At the DFT-r2SCAN level, an O atom (bonded to 3 Ga; 3.78 Å from the defect) at interstitial H (charge -1; as H on metal; nearest metals In at 2.1 Å, In at 2.1 Å, Zn at 2.7 Å, Ga at 2.7 Å and In at 2.7 Å) in InGaZnO4 (amorphous) (remark: not checked against measurements; a learned potential made the glass; usually not the lowest form at this charge; without the cell's charged background, about 0.2 eV higher per unit of positive charge; with the core hole its sign may differ) shows an initial-state O 1s binding-energy shift (relative to its element's mean in the defect-free film) of 0.01 eV and an initial-state O 1s binding-energy shift (relative to the same atom without the defect) of -0.07 eV.